Calculated properties

tetragonal SrLaBi [No. 139] by r2SCAN+rVV10 (remark: the magnetic order is undecided) => maximum atomic magnetic moment μ_max 0.37 Bohr magnetons, saturation magnetisation μ_0M_s 0.07 T, absolute value of the spin polarization at EF 26 %, energy of the lowest non-ferromagnetic order relative to the ferromagnetic state -0.2 meV per magnetic atom
trigonal Fe5Ge [No. 164] by r2SCAN+rVV10 => maximum atomic magnetic moment μ_max 2.78 Bohr magnetons, saturation magnetisation μ_0M_s 2.11 T, absolute value of the spin polarization at EF 48 %, energy of the lowest non-ferromagnetic order relative to the ferromagnetic state 65 meV per magnetic atom
cubic Gd3SnN [No. 221] by r²SCAN (remark: the magnetic order is undecided) => maximum atomic magnetic moment μ_max 7.00 Bohr magnetons, saturation magnetisation μ_0M_s 0.00 T, absolute value of the spin polarization at EF 0.00 %, energy of the lowest non-ferromagnetic order relative to the ferromagnetic state -3.6 meV per magnetic atom
orthorhombic LiAg7Cr8Hf8S32 [No. 42] by r²SCAN => maximum atomic magnetic moment μ_max 2.79 Bohr magnetons, saturation magnetisation μ_0M_s 0.00 T, energy of the lowest non-ferromagnetic order relative to the ferromagnetic state -8 meV per magnetic atom